DFT results

PBE run on Pb3ZrTi2O9 in P4mm, +2.4% biaxial strain in the (100) plane finished: V/N = 14.9 Å3/atom
PBEsol run on Hf₂MoO₈Ti in Pm (remark: not the ground state) finished: mean bond length between the Mo site and its 7 nearest neighbours = 2.089 angstrom
PET-OMat-S+D3(BJ) (machine-learned potential) run on BiCs₂O₄Sb in C2 finished: V/N = 24.1 Å3/atom
PBEsol run on As₂BaCo₂ in I4/mmm finished: V/N = 19.0 Å3/atom
PET-OMat-S (machine-learned potential) run on A15 NiV₃ finished: formation energy from the elements = -0.16 eV atom⁻¹
PBEsol run on Al₂GaIn₃Sb₆ in Cm, -0.8% biaxial strain in the (100) plane finished: distance from gallium to the furthest atom in its first coordination sphere = 2.692 angstrom, ε_zz (z normal to the (100) plane) = 0.563 %
PBEsol run on AlB2-type B₂Zr in P6/mmm, +3.6% uniaxial strain along [11-20] finished: lowest zone-centre optic mode frequency (negative when imaginary) = 438.6 1/cm
PBEsol run on AsMg₃P in Pmm2, +3% biaxial strain in the (010) plane, other dimensions held (remark: doubtful) finished: static ε_r = 14.9